Computed values

mBJ gives SiGe4 [#166] (at 4.5 GPa) an electron effective mass of 0.29 m_0. r²SCAN+rVV10 predicts that Ge6SnSe8 [#148] (remark: doubtful: two programs disagree under rev-vdW-DF2) has an electron effective mass of 0.68 m_0. LDA (VWN) gives zinc-blende CdS [#216] (+1.5% shear strain between [110] and [001]) an electron effective mass of 0.09 m_0. In experiments on unstrained CdS (phase not stated), the electron mass is 0.2 m_e (isotropic). GGA-PBEsol gives Cd2Ge3O8 [#12] (+2.4% uniaxial strain along [100]) an electron effective mass of 0.23 m_0. HLE17 predicts that MgHgZnTe3 [Imm2] has an electron effective mass of 0.13 m_0. DFT-LDA predicts that C8H12 [#15] (at 4 GPa) has an electron effective mass of 1.13 m_0. GGA-PBEsol predicts that Zn6MgS7 [#160] has an electron effective mass of 0.18 m_0. HLE16 predicts that C6H6IP [#11] (remark: doubtful) has an electron effective mass of 2.90 m_0. optB88-vdW predicts that C6H10Cl4N4Pt [#2] (at 0.5 GPa) has an electron effective mass of 2.37 m_0. r²SCAN+D3(BJ) gives Al2AgLiSe4 [#82] an electron effective mass of 0.22 m_0. HSE06+D3(BJ) predicts that C5H8F4N2O [#15] (+0.75% biaxial strain in the (001) plane) (remark: doubtful) has an electron effective mass of 2.30 m_0. r2SCAN meta-GGA gives GaAlSc6N8 [#5] an electron effective mass of 0.34 m_0. HSE06 hybrid DFT predicts that LuSbO4 [I41/a] has an electron effective mass of 0.37 m_0. rev-vdW-DF2 gives As2STe2 [R-3m] an electron effective mass of 0.08 m_0. r2SCAN meta-GGA predicts that Pb2Mg6Se4Te3S [Fmm2] (-2% biaxial strain in the (001) plane) has an electron effective mass of 0.42 m_0. LDA (VWN) gives SnClI [#62] an electron effective mass of 0.43 m_0. AM05 predicts that AgKC2N2 [#166] has an electron effective mass of 0.85 m_0. AM05 gives Ca4H6BrCl [C2/m] (-3% uniaxial strain along [010]) an electron effective mass of 0.67 m_0. BLYP predicts that YLaO2Te [#107] (-0.8% biaxial strain in the (001) plane) has an electron effective mass of 5.27 m_0. GGA-PBEsol predicts that Pb4Cd4Se2Te3S3 [Pm] (remark: doubtful) has an electron effective mass of 0.40 m_0. GGA-PBEsol predicts that EuFCl [#129] (-1% uniaxial strain along [001]) has an electron effective mass of 0.97 m_0. GGA-PBEsol gives PdRbCsSi2 [#156] an electron effective mass of 0.36 m_0. r2SCAN meta-GGA predicts that Ca2SrBaSe8 [#89] (remark: doubtful: two programs disagree under PBEsol) has an electron effective mass of 0.46 m_0. GGA-PBEsol gives K2LuYF8 [#123] an electron effective mass of 0.67 m_0.